Simulation summary

Ir(hfac)(CO)2* → Ir(CF3C(O)CC(CF3)O)(CO)2* + H* on Ir(211) at 5.5 CH3 per nm² precoverage, 1.82 nm² cell, hfac: hexafluoroacetylacetonate; harmonic transition-state theory on RPBE//rev-vdW-DF2 (remark: may be too fast, as any rise to the separated fragments isn't counted; the reactant is unbound in this method, so this means little); lg(k_fwd/s⁻¹) at 200 °C 9.5; lg(k_fwd/s⁻¹) at 300 °C 10.2; lg(k_fwd/s⁻¹) at 400 °C 10.7
reaction Rh(acac)(CO)2* → Rh(acac)(CO)* + CO* on Rh(111) precovered with 7.6 CO per nm², 1.57 nm² cell, acac: acetylacetonate; harmonic transition-state theory on rev-vdW-DF2 (remark: this method missed its lab check on clean surfaces' barriers; may be too fast, as any rise to the separated fragments isn't counted); lg(k_fwd/s⁻¹) at 200 °C 10.4; lg(k_fwd/s⁻¹) at 300 °C 10.9; lg(k_fwd/s⁻¹) at 400 °C 11.3; log10(reaction probability per collision from the gas) at 300 °C, site blocking by the layer ignored 0.0